Calculated properties

| Formula | Symmetry | System | Theory | Result |
|---|---|---|---|---|
| Tl₃AsO₄ | P6₃, #173 | - | HSE | calculated band-gap energy 3.21 eV |
| B3 MgTe | - | temperature: 600, bands: hse06, carriers: electrons, doping: 19 | phonons at Γ and the response to a field (r2SCAN) | static dielectric constant used in AMSET 7.3; ħω_po 36 meV |